Calculated properties

| formula | case | method | principal ¹⁴N hyperfine value (smallest in size) [MHz] | principal ¹⁴N hyperfine value (middle in size) [MHz] | principal ¹⁴N hyperfine value (largest in size) [MHz] | core-polarization part of the isotropic ¹⁴N hyperfine coupling [MHz] |
|---|---|---|---|---|---|---|
| w-aluminum nitride | Zn_Al–Ge_Al center, charge +1, spin 1/2, about C1 symmetry, nucleus: N with 3 Al at 1.85 to 1.89 Å and 1 Zn at 1.95 Å, 3.29 Å from the atom with the most spin | HSE06 | -1.09 | -1.14 | 9.66 | -3.50 |
| wurtzite gallium nitride | Rh_i, charge +1, spin 1, about C3v symmetry, nucleus: N with 4 Ga at 1.94 to 1.95 Å, 5.52 Å from the atom with the most spin, mean of 3 alike | HSE06 | 1.02 | 1.02 | 1.58 | -0.14 |